Calculated properties

Crystal & Symmetry & System & Theory & Remark & Result \\
\hline
beta-brass (CuZn) & - & geometry optimized at the r²SCAN level & PBEsol + Boltzmann transport with a constant mean free path & the same calculation in r2SCAN missed its lab check & ordinary RH at 295 K (low-field limit, negative if electron-like) 0.432 ×10⁻¹⁰ m³/C \\
reaction Ni(iPr-amd)2* → Ni(CH3CH(CH3)NC(CH3)NC(CH3)CH3)(iPr-amd)* + H* on Al/Ni-terminated NiAl(110) precovered with 21.9 Ni per nm² & - & 1.64 nm² cell, iPr-amd: N,N'-diisopropylacetamidinate & harmonic transition-state theory on r2SCAN+rVV10//rev-vdW-DF2 & the same calculation in rev-vdW-DF2 missed its lab check on clean surfaces' barriers; the barrier may be far too high, as the path may not begin at the reactant's lowest pose; the surface itself rearranges; may include the slab's own magnetism; may be too fast, as any rise to the separated fragments isn't counted & base-10 logarithm of the reactive sticking coefficient at 300 °C 0.0 \\
Σ11 (110) twist grain boundary in fcc Cu & - & - & r²SCAN & not checked against measurements & ideal work of separation 2.87 J m-2 \\
HBr adsorbed on bare β-Si3N4(0001) & - & coverage 0.67 per nm², intact & r2SCAN+rVV10 & not checked against measurements; the surface is metastable, as it has a lower form; at best metastable, as a reacted form is lower in r2SCAN+rVV10 & E_ads (negative for stable adsorption) -0.87 eV \\
Fe & Im-3m & Cr on Fe's site at the 1/2⟨111⟩ screw dislocation, 1/2⟨111⟩ dislocation, line along ⟨111⟩, one defect every 7.4 Å along the dislocation & RPBE & functionals differ widely in iron & Hirshfeld-projected atomic moment of chromium at a bulk site, away from the dislocation 1.91 μB \\
amorphous SiO2 with 4.1 OH per nm² & - & butylamine adsorbed, 1.45 nm² cell & ωB97M-V//r2SCAN+rVV10 & not checked against measurements; one patch of a glass that a learned potential made; the slab has a lower form & non-dissociative adsorption energy (negative if bound) -1.23 eV \\
homogeneous gas reaction in which Ru(CH2CHCHCH2)(CO)2 oxidatively adds HCl to afford RuH(CH2CHCHCH2)Cl(CO)2 & - & - & ωB97X-D3(BJ) & - & Hirshfeld atomic charge on ruthenium in reactant 1 0.31 e; length of the chlorine–hydrogen bond that reacts in the second reactant 1.28 Å; second-reactant Mayer bond order for the Cl–H bond that undergoes reaction 0.99; Hirshfeld atomic charge q(Cl) in the second reactant -0.13 e \\
gas-phase reaction CH3CH(CH3)OH → CH3C(CH3)OH + H & - & - & PBE0-D3(BJ) & not checked against measurements & heat of reaction, ΔH, at 298 K 369.7 kJ/mol; reaction entropy ΔS at T = 298 K and p = 1 bar 124 J/(mol K) \\